Simulation summary

Calculations on neutral Cu on the Pt site (Cu_Pt) in L1₁-ordered PtCu (32-atom supercell) with DFT-PBEsol yield an average DOS within approximately ±0.4 eV of the Fermi level of 0.501 states/eV per atom.

Calculations on a neutral Hf vacancy in Hf3SnSe8 (P-3m1) (36-atom cell, from the pure elements) with PBE+D3(BJ) yield a formation energy E_f of 7.01 eV.

With DFT-r2SCAN, we obtain for a neutral vacant Li site (Va_Li) in Li2PbGeS4 (No. 121) (32-atom supercell) an average outward displacement of the defect's nearest neighbors of 0.003 Å and a largest atomic shift in the host crystal of 0.256 Å.

Calculations on the (110) facet of galena (PbS) (No. 225) (12.7 Å thick) with DFT (LDA) yield a conduction band minimum below the vacuum level of 3.84 eV. When PbS (Fm-3m) is measured, the electron affinity is 4.6 eV (300 K).

Calculations on ZnAsS (No. 62) with DFT-r2SCAN yield a cell length a of 12.35 Å, a b of 3.683 Å, a c of 5.971 Å, a density of 4.217 g/cm³, an average nearest-neighbor distance of 2.323 Å and a shortest interatomic contact of 2.282 Å.

With r²SCAN+rVV10, we obtain for Cl replacing S (Cl_S) (site 4 of 5) in ordered BaSe0.75S1.25 (No. 1) (substitution level 1/15) (remark: doubtful: it includes the strain energy of another functional's geometry) an energy of substitution of -0.99 eV.

Calculations on a neutral Sn vacancy (site 2 of 2) in Sn2GeSiO8 (Cmm2) (24-atom cell) with PW91 yield a total spin moment per cell of 3.969 μ_B and a largest local magnetic moment (spin contribution) of 0.380 μ_B.

Calculations on a film, in (001) orientation, of barium platinum silicide (BaPtSi) (thickness ≈ 10 Å, indices referred to the ordered cell, Ge substituted for the outermost Pt) with DFT (LDA) yield a WF of 3.37 eV.

Calculations on the (11-20) facet of Ag-Co-Ni-Al compound AgCoNiAl3 (No. 156) (4.2 Å thick) with DFT-r2SCAN yield a computed VBM–CBM gap of 0.00 eV.

With MS2, we obtain for a sheet of MoSSe (P-3m1) (1 layer) (remark: doubtful) a VBM depth below vacuum of 6.13 eV.

Calculations on Sb replacing Te (Sb_Te) (next to 3 Cd and 1 Mg) in ordered Cd0.5Mg0.5Te (No. 156) ((0001)-oriented, in-plane biaxial strain of +1.6%, 1 of 18 sites doped) with DFT-PBEsol (remark: doubtful) yield a total spin moment per cell of 0.235 μ_B and a largest local magnetic moment (spin contribution) of 0.040 μ_B.

With DFT (LDA), we obtain for copper silver iodide (CuAgI2) (No. 115) (remark: doubtful: it includes the strain energy of another functional's geometry) a mixing energy relative to CuI and AgI in the F-43m structure of 8.760 meV per atom.